DFT results

crystal  space group  case  functional  ¹⁴N isotropic hyperfine coupling constant [MHz]  axial part b of the ¹⁴N hyperfine interaction (A∥ = a_iso + 2b) [MHz]  CQ(¹⁴N) [MHz]  electric field gradient asymmetry parameter  Voronoi spin population of the atom [electrons]  integrated s spin density inside the atomic PAW sphere [electrons]
BN  F-43m  vanadium (V, which isn't a vacancy) on B's site, charge -1, spin 3/2, about C3v symmetry, nucleus: N with 3 B at 1.50 Å and 1 V at 1.85 Å, 1.85 Å from the atom with the most spin  HSE06 hybrid DFT  -2.13  0.64  -3.48  0.00  0.046  -0.002